Simulation summary

Ga2SiS [I-42d], Si vacancy, in the growth that favours it most; r²SCAN with HSE06 band edges (remark: further charges may be stable); formation energy (charge -2, Fermi level at VBM) 3.79 eV